Computed values

TASK run on O_As near the Al2O3/As-terminated In0.5Ga0.5As(001) interface, 4.4 Å into the In0.5Ga0.5As from interface 1, the upper As-terminated (001) face of In0.5Ga0.5As against Al2O3, at a site bonded to 2 Ga + 2 In (remark: one site in one model; shallow levels aren't counted; includes a wider rearrangement of the stack) finished: stable defect charge at E_F − E_V = 0, with E_V that of In0.5Ga0.5As = 1 e, stable charge q at the In0.5Ga0.5As conduction-band edge Fermi level position = -1 e
TASK run on a P vacancy with added F near the interface of pseudomorphic In0.5Ga0.5As on InP(001), 2.3 Å into the InP from interface 1 (remark: one site in one model; shallow levels aren't counted; includes a wider rearrangement of the stack) finished: stable defect charge at E_F − E_V = 0, with E_V that of In0.5Ga0.5As = 2 e, stable charge q at the In0.5Ga0.5As conduction-band edge Fermi level position = 0.00 e